Relaxed structures from a DFT study of interstitial Ge at the 90° Shockley partial in Si (Fd-3m)

They can include metastable forms and reference structures, such as a clean host or a free molecule. Learned potentials proposed many of the starting structures, and made any amorphous part.

The defect in the dipole's cell (GeSi576, charge -1, net moment 1 μB), relaxed in r2SCAN:
577
Lattice="18.8602 -18.9094 0.0129 21.0645 18.9094 -0.0214 0 0 15.3992" pbc="T T T"
Si 19.653 -16.152 0.02
Si 21.838 -15.349 0.02
Si 21.746 -12.992 0.011
Si 17.297 -12.21 0.008
Si 23.929 -12.16 0.008
Si 17.265 -9.845 0.006
Si 23.905 -9.819 0.003
Si 19.489 -9.058 0.005
Si 19.518 -6.698 0.006
Si 8.263 -5.89 0.006
Si 15.07 -5.902 0.001
Si 21.744 -5.908 0.003
Si 21.845 -3.551 0.005
Si 34.818 -3.632 0.041
Si 15.166 -3.536 0.001
Si 3.69 -2.76 0.021
Si 17.438 -2.763 0.002
Si 24.075 -2.758 -0.002
Si 17.73 -0.413 0.01
Si 24.327 -0.405 0.011
Si 36.731 -0.411 0.002
Si 1.121 0.398 0.044
Si 19.966 0.393 -0.002
Si 20.254 2.743 0.005
Si 26.983 2.712 0.024
Si 7.345 2.79 0.001
Si 13.743 2.892 0.014
Si 29.298 3.445 0.035
Si 22.504 3.539 0.007
Si 15.952 3.602 0.004
Si 29.356 5.831 0.016
Si 16.017 5.937 0.003
Si 22.619 5.898 0.002
Si 31.612 6.633 -0.007
Si 18.228 6.708 0
Si 24.865 6.672 0.008
Si 24.896 9.039 0.001
Si 18.252 9.054 0.002
Si 13.849 9.841 0.016
Si 20.46 9.848 -0.003
Si 27.133 9.82 0.005
Si 13.823 12.179 0.036
Si 20.428 12.203 -0.002
Si 27.107 12.197 -0.004
Si 16.025 12.944 0.016
Si 22.638 12.991 -0.005
Si 22.547 15.349 -0.003
Si 18.116 16.135 0.006
Si 3.376 -0.399 0.09
Si 7.636 0.426 0.072
Si 13.343 0.611 0.262
Si 11.133 0.616 1.257
Si 31.414 0.409 1.475
Si 11.721 -3.432 1.804
Si 30.655 2.667 1.847
Si 10.577 2.868 1.759
Si 16.33 -16.146 1.936
Si 18.531 -15.349 1.942
Si 18.427 -12.993 1.935
Si 25.033 -12.954 1.92
Si 13.958 -12.2 1.931
Si 20.632 -12.206 1.933
Si 20.594 -9.853 1.929
Si 13.925 -9.828 1.923
Si 27.196 -9.805 1.899
Si 9.435 -9.052 1.934
Si 22.799 -9.059 1.93
Si 29.414 -9.069 1.914
Si 16.156 -9.043 1.935
Si 16.178 -6.675 1.937
Si 22.818 -6.716 1.927
Si 29.41 -6.743 1.917
Si 9.439 -6.647 1.925
Si 18.421 -5.905 1.934
Si 25.029 -5.949 1.916
Si 11.69 -5.832 1.865
Si 25.098 -3.612 1.918
Si 4.842 -3.538 1.949
Si 18.516 -3.545 1.939
Si 27.314 -2.89 1.926
Si 20.762 -2.756 1.931
Si 14.056 -2.708 1.906
Si 27.462 -0.564 1.924
Si 20.992 -0.402 1.941
Si 23.237 0.395 1.923
Si 37.758 0.409 1.931
Si 16.963 2.749 1.932
Si 23.593 2.739 1.935
Si 4.086 2.761 1.936
Si 19.188 3.543 1.931
Si 25.883 3.499 1.948
Si 32.884 3.529 1.907
Si 6.236 3.611 1.905
Si 12.711 3.731 1.917
Si 19.297 5.898 1.925
Si 25.985 5.871 1.932
Si 32.803 5.895 1.915
Si 12.736 6.038 1.923
Si 14.951 6.738 1.925
Si 21.522 6.695 1.925
Si 8.35 6.779 1.857
Si 28.27 9.021 1.931
Si 14.957 9.066 1.928
Si 21.559 9.054 1.923
Si 17.159 9.839 1.929
Si 23.784 9.843 1.922
Si 17.13 12.178 1.934
Si 23.761 12.208 1.923
Si 19.318 12.989 1.924
Si 25.985 13.005 1.921
Si 19.229 15.342 1.925
Si 21.414 16.143 1.922
Si 21.119 18.505 1.934
Si 31.584 -5.906 1.971
Si 31.538 -3.544 2.01
Si 33.727 -2.802 1.958
Si 7.065 -2.709 1.956
Si 14.523 -0.378 2.006
Si 33.54 -0.445 1.96
Si 4.499 0.415 2.01
Si 16.739 0.395 1.958
Si 28.254 6.622 1.951
Si 6.806 -0.341 2.111
Si 29.516 0.141 2.656
Si 11.233 -0.345 3.462
Si 9.472 3.688 3.694
Si 26.09 -9.075 3.835
Si 12.785 -9.035 3.842
Si 26.087 -6.751 3.847
Si 12.795 -6.637 3.822
Si 28.303 -6.047 3.849
Si 24.061 -2.781 3.846
Si 10.662 -2.654 3.752
Si 26.475 0.317 3.839
Si 27.02 2.637 3.843
Si 13.682 2.781 3.824
Si 34.051 2.759 3.847
Si 29.412 3.26 3.832
Si 15.899 3.547 3.85
Si 36.264 3.561 3.847
Si 29.399 5.733 3.848
Si 15.994 5.898 3.846
Si 22.624 5.906 3.847
Si 9.454 6.013 3.76
Si 31.626 6.632 3.842
Si 18.208 6.684 3.849
Si 24.871 6.688 3.844
Si 11.646 6.781 3.843
Si 18.242 9.033 3.848
Si 11.643 9.103 3.844
Si 24.911 9.062 3.843
Si 13.856 9.843 3.843
Si 20.449 9.837 3.847
Si 27.153 9.859 3.841
Si 13.838 12.175 3.849
Si 20.421 12.194 3.847
Si 27.151 12.25 3.841
Si 22.627 12.986 3.845
Si 22.532 15.343 3.847
Si 19.653 -16.148 3.873
Si 21.839 -15.346 3.872
Si 15.096 -12.988 3.86
Si 21.738 -12.996 3.861
Si 17.313 -12.203 3.864
Si 23.93 -12.198 3.855
Si 10.554 -9.877 3.856
Si 23.89 -9.857 3.852
Si 17.274 -9.841 3.858
Si 19.496 -9.061 3.857
Si 19.521 -6.703 3.856
Si 15.056 -5.874 3.862
Si 21.742 -5.914 3.854
Si 8.328 -5.81 3.859
Si 28.299 -3.744 3.866
Si 21.837 -3.561 3.851
Si 34.826 -3.593 3.87
Si 15.125 -3.498 3.869
Si 8.316 -3.394 3.853
Si 3.666 -2.765 3.865
Si 17.416 -2.75 3.867
Si 3.35 -0.404 3.878
Si 17.694 -0.399 3.929
Si 24.253 -0.426 3.854
Si 36.737 -0.397 3.868
Si 1.12 0.404 3.867
Si 13.428 0.422 3.9
Si 19.951 0.395 3.891
Si 34.517 0.423 3.863
Si 20.255 2.745 3.858
Si 7.3 2.894 3.858
Si 22.502 3.543 3.852
Si 16.028 12.97 3.852
Si 18.13 16.147 3.852
Si 30.432 -2.876 4.011
Si 7.712 0.604 4.126
Si 29.783 -0.715 4.76
Si 9.913 0.608 5.126
Si 10.449 2.854 5.626
Si 11.71 -3.442 5.738
Si 27.582 -0.651 5.655
Si 33.496 -0.432 5.748
Si 25.892 3.502 5.743
Si 28.252 6.623 5.74
Si 8.359 6.747 5.712
Si 16.328 -16.15 5.807
Si 18.53 -15.355 5.805
Si 18.427 -12.998 5.795
Si 25.026 -12.947 5.795
Si 13.953 -12.209 5.784
Si 20.632 -12.212 5.792
Si 20.59 -9.858 5.787
Si 13.921 -9.834 5.769
Si 27.197 -9.83 5.756
Si 9.433 -9.056 5.779
Si 16.155 -9.052 5.782
Si 22.795 -9.07 5.779
Si 29.404 -9.068 5.785
Si 9.436 -6.654 5.781
Si 16.181 -6.686 5.778
Si 22.807 -6.728 5.782
Si 29.403 -6.748 5.791
Si 25.014 -5.965 5.776
Si 31.617 -6.024 5.807
Si 18.425 -5.911 5.781
Si 11.683 -5.839 5.761
Si 31.596 -3.708 5.842
Si 18.526 -3.553 5.781
Si 25.05 -3.636 5.786
Si 4.826 -3.549 5.78
Si 27.251 -2.94 5.782
Si 20.774 -2.759 5.781
Si 33.72 -2.801 5.779
Si 7.035 -2.711 5.77
Si 14.015 -2.701 5.818
Si 21.032 -0.407 5.797
Si 4.328 0.405 5.833
Si 23.261 0.397 5.788
Si 37.782 0.407 5.798
Si 16.944 2.743 5.78
Si 23.602 2.743 5.765
Si 30.656 2.662 5.818
Si 4.083 2.769 5.787
Si 19.175 3.536 5.776
Si 32.878 3.515 5.787
Si 6.239 3.628 5.802
Si 12.66 3.589 5.751
Si 12.704 5.935 5.755
Si 19.293 5.893 5.772
Si 25.985 5.873 5.757
Si 32.795 5.884 5.77
Si 14.918 6.697 5.763
Si 21.517 6.691 5.769
Si 14.941 9.037 5.762
Si 28.267 9.022 5.752
Si 21.556 9.05 5.769
Si 17.148 9.822 5.767
Si 23.78 9.838 5.765
Si 17.126 12.166 5.766
Si 23.755 12.201 5.766
Si 19.316 12.985 5.772
Si 25.975 12.998 5.761
Si 19.232 15.341 5.775
Si 21.42 16.144 5.777
Si 21.162 18.512 5.793
Si 6.535 -0.375 5.886
Si 14.253 -0.339 5.949
Si 16.571 0.402 5.852
Si 31.31 0.377 6.07
Si 9.818 -0.376 7.309
Si 10.411 -2.685 7.595
Si 26.682 0.335 7.62
Si 9.467 3.675 7.586
Si 9.444 5.998 7.639
Si 19.653 -16.153 7.734
Si 21.838 -15.351 7.728
Si 15.074 -13.011 7.717
Si 21.745 -12.994 7.718
Si 17.295 -12.212 7.72
Si 23.928 -12.163 7.714
Si 10.55 -9.874 7.709
Si 17.264 -9.846 7.713
Si 23.902 -9.823 7.708
Si 12.787 -9.062 7.696
Si 19.488 -9.059 7.712
Si 26.109 -9.041 7.683
Si 12.815 -6.675 7.673
Si 19.517 -6.699 7.713
Si 26.131 -6.703 7.697
Si 8.263 -5.889 7.704
Si 15.07 -5.903 7.705
Si 21.744 -5.908 7.71
Si 28.346 -5.941 7.715
Si 28.394 -3.6 7.716
Si 34.822 -3.628 7.688
Si 8.189 -3.515 7.698
Si 15.166 -3.536 7.705
Si 21.84 -3.549 7.715
Si 3.691 -2.76 7.724
Si 17.438 -2.762 7.707
Si 24.069 -2.758 7.71
Si 17.728 -0.411 7.718
Si 24.387 -0.409 7.666
Si 36.72 -0.413 7.711
Si 34.49 0.336 7.713
Si 19.964 0.394 7.707
Si 20.252 2.744 7.698
Si 27.006 2.692 7.652
Si 34.017 2.684 7.72
Si 7.344 2.788 7.701
Si 13.741 2.893 7.713
Si 29.324 3.434 7.659
Si 22.501 3.54 7.687
Si 36.227 3.532 7.715
Si 15.95 3.603 7.7
Si 29.357 5.827 7.671
Si 16.016 5.938 7.692
Si 22.617 5.899 7.691
Si 31.61 6.634 7.69
Si 11.647 6.743 7.678
Si 18.227 6.708 7.696
Si 24.863 6.674 7.679
Si 24.894 9.042 7.687
Si 11.645 9.066 7.685
Si 18.252 9.053 7.693
Si 13.863 9.795 7.696
Si 20.459 9.848 7.695
Si 27.13 9.826 7.675
Si 13.851 12.116 7.707
Si 20.429 12.203 7.698
Si 27.106 12.201 7.683
Si 16.03 12.942 7.685
Si 22.638 12.992 7.696
Si 22.548 15.35 7.701
Si 18.12 16.133 7.696
Si 30.617 -2.882 7.789
Si 3.375 -0.4 7.803
Si 1.119 0.396 7.774
Si 7.636 0.425 7.774
Si 13.342 0.611 7.963
Si 31.169 -0.619 8.175
Si 11.133 0.615 8.957
Si 11.72 -3.43 9.505
Si 33.255 -0.621 9.487
Si 10.578 2.865 9.459
Si 18.421 -13.001 9.644
Si 25.03 -12.961 9.623
Si 13.892 -12.275 9.638
Si 20.629 -12.204 9.639
Si 13.892 -9.88 9.628
Si 20.6 -9.848 9.634
Si 27.189 -9.821 9.605
Si 16.131 -9.074 9.639
Si 29.401 -9.092 9.624
Si 9.432 -9.048 9.633
Si 22.808 -9.043 9.633
Si 29.399 -6.771 9.633
Si 16.165 -6.697 9.641
Si 22.84 -6.692 9.632
Si 9.437 -6.644 9.625
Si 18.411 -5.915 9.638
Si 25.056 -5.905 9.623
Si 11.688 -5.83 9.567
Si 25.149 -3.553 9.626
Si 4.841 -3.544 9.65
Si 18.513 -3.55 9.644
Si 33.748 -2.908 9.628
Si 20.762 -2.755 9.638
Si 27.369 -2.78 9.64
Si 14.055 -2.706 9.608
Si 21.028 -0.402 9.632
Si 27.611 -0.43 9.611
Si 23.293 0.393 9.597
Si 30.359 2.649 9.628
Si 23.594 2.744 9.606
Si 4.088 2.757 9.639
Si 16.965 2.756 9.632
Si 32.716 3.358 9.623
Si 19.193 3.546 9.63
Si 25.874 3.509 9.582
Si 6.236 3.606 9.607
Si 12.711 3.727 9.618
Si 32.717 5.778 9.614
Si 19.298 5.902 9.624
Si 25.974 5.881 9.6
Si 12.738 6.033 9.623
Si 14.956 6.723 9.622
Si 21.525 6.693 9.62
Si 28.229 6.665 9.592
Si 8.345 6.767 9.561
Si 14.966 9.044 9.622
Si 28.258 9.049 9.601
Si 21.558 9.053 9.621
Si 17.162 9.836 9.619
Si 23.786 9.838 9.617
Si 17.131 12.175 9.616
Si 23.76 12.203 9.622
Si 19.317 12.988 9.623
Si 25.985 12.998 9.618
Si 19.221 15.34 9.625
Si 21.407 16.14 9.622
Si 21.076 18.498 9.65
Si 16.317 -16.17 9.658
Si 18.519 -15.358 9.654
Si 31.614 -6.082 9.655
Si 31.608 -3.783 9.691
Si 7.063 -2.711 9.657
Si 14.523 -0.376 9.708
Si 29.816 0.336 9.733
Si 4.5 0.411 9.717
Si 16.737 0.401 9.662
Si 37.691 0.38 9.674
Si 6.808 -0.344 9.813
Si 11.233 -0.345 11.162
Si 9.472 3.681 11.395
Si 12.773 -9.045 11.542
Si 26.105 -9.043 11.535
Si 26.126 -6.705 11.546
Si 12.792 -6.643 11.522
Si 10.66 -2.652 11.452
Si 24.086 -2.748 11.547
Si 30.986 -0.531 11.514
Si 24.323 -0.394 11.54
Si 34.135 0.239 11.543
Si 26.556 0.397 11.524
Si 33.928 2.625 11.542
Si 26.941 2.739 11.534
Si 13.685 2.782 11.525
Si 22.518 3.539 11.545
Si 29.23 3.521 11.507
Si 36.168 3.474 11.545
Si 22.627 5.902 11.544
Si 29.323 5.881 11.533
Si 9.454 6.004 11.46
Si 31.596 6.618 11.538
Si 24.875 6.681 11.538
Si 11.646 6.768 11.545
Si 18.239 9.04 11.55
Si 11.643 9.086 11.547
Si 24.911 9.056 11.54
Si 20.45 9.835 11.548
Si 27.152 9.854 11.539
Si 20.417 12.191 11.549
Si 27.149 12.246 11.54
Si 16.036 12.933 11.547
Si 22.625 12.98 11.546
Si 22.524 15.337 11.548
Si 18.123 16.155 11.549
Si 19.659 -16.152 11.572
Si 21.843 -15.343 11.571
Si 15.045 -13.059 11.559
Si 21.745 -12.99 11.561
Si 17.272 -12.239 11.564
Si 23.936 -12.185 11.555
Si 10.547 -9.885 11.555
Si 17.257 -9.87 11.558
Si 23.906 -9.837 11.553
Si 19.484 -9.071 11.557
Si 19.522 -6.709 11.556
Si 28.335 -5.954 11.551
Si 15.051 -5.879 11.562
Si 21.748 -5.905 11.554
Si 8.325 -5.81 11.559
Si 28.41 -3.619 11.552
Si 34.848 -3.642 11.558
Si 15.122 -3.501 11.569
Si 21.856 -3.548 11.553
Si 8.315 -3.395 11.553
Si 3.661 -2.774 11.566
Si 30.596 -2.843 11.572
Si 17.412 -2.749 11.567
Si 3.342 -0.412 11.577
Si 17.705 -0.397 11.624
Si 36.538 -0.411 11.568
Si 1.108 0.396 11.565
Si 13.427 0.424 11.6
Si 19.971 0.395 11.58
Si 20.266 2.746 11.555
Si 7.301 2.888 11.558
Si 15.902 3.552 11.554
Si 15.996 5.904 11.554
Si 18.211 6.689 11.55
Si 13.87 9.787 11.552
Si 13.862 12.098 11.558
Si 7.716 0.6 11.827
Si 9.915 0.607 12.828
Si 29.806 0.313 13.3
Si 10.451 2.852 13.328
Si 11.709 -3.44 13.436
Si 27.592 -0.43 13.446
Si 37.724 0.382 13.449
Ge 30.365 2.658 13.437
Si 8.358 6.744 13.408
Si 16.317 -16.17 13.481
Si 18.52 -15.362 13.49
Si 18.424 -13.003 13.485
Si 25.027 -12.948 13.492
Si 13.896 -12.268 13.476
Si 20.631 -12.205 13.485
Si 13.895 -9.875 13.464
Si 20.6 -9.848 13.482
Si 27.195 -9.834 13.45
Si 9.431 -9.054 13.479
Si 16.134 -9.076 13.477
Si 29.396 -9.072 13.477
Si 22.809 -9.044 13.475
Si 29.396 -6.754 13.476
Si 9.435 -6.653 13.479
Si 16.172 -6.702 13.474
Si 22.839 -6.692 13.477
Si 31.612 -6.065 13.48
Si 18.417 -5.919 13.476
Si 25.053 -5.899 13.468
Si 11.681 -5.838 13.458
Si 31.612 -3.767 13.47
Si 4.826 -3.557 13.481
Si 18.525 -3.558 13.476
Si 25.143 -3.55 13.472
Si 33.76 -2.916 13.492
Si 20.774 -2.758 13.476
Si 27.361 -2.779 13.459
Si 7.034 -2.714 13.47
Si 14.014 -2.699 13.516
Si 21.048 -0.406 13.488
Si 4.331 0.403 13.524
Si 16.577 0.404 13.547
Si 23.284 0.399 13.478
Si 16.951 2.745 13.482
Si 23.597 2.749 13.482
Si 4.086 2.767 13.483
Si 32.753 3.374 13.467
Si 19.185 3.537 13.476
Si 25.874 3.523 13.487
Si 6.24 3.627 13.5
Si 12.662 3.586 13.452
Si 32.723 5.786 13.466
Si 12.707 5.932 13.458
Si 19.296 5.895 13.474
Si 25.972 5.89 13.477
Si 14.919 6.698 13.48
Si 21.525 6.686 13.472
Si 28.231 6.658 13.484
Si 14.94 9.039 13.492
Si 21.558 9.046 13.471
Si 28.259 9.042 13.473
Si 17.147 9.824 13.478
Si 23.785 9.829 13.469
Si 17.121 12.168 13.482
Si 23.756 12.194 13.467
Si 19.311 12.986 13.475
Si 25.977 12.988 13.465
Si 19.218 15.34 13.474
Si 21.409 16.141 13.476
Si 21.124 18.506 13.475
Si 33.287 -0.627 13.601
Si 6.537 -0.378 13.583
Si 14.257 -0.337 13.646
Si 31.193 -0.623 14.829
Si 9.818 -0.377 15.01
Si 10.411 -2.686 15.295
Si 9.468 3.679 15.285
Si 9.446 6.002 15.336
Si 15.076 -13.007 15.401
Si 10.551 -9.875 15.403
Si 12.787 -9.06 15.389
Si 26.111 -9.034 15.374
Si 12.815 -6.675 15.367
Si 26.134 -6.694 15.386
Si 28.347 -5.927 15.394
Si 28.405 -3.583 15.383
Si 8.19 -3.516 15.397
Si 30.621 -2.844 15.371
Si 34.505 0.34 15.381
Si 26.579 0.374 15.384
Si 34.026 2.687 15.379
Si 36.233 3.535 15.38
Si 11.649 6.748 15.376
Si 11.645 9.073 15.379
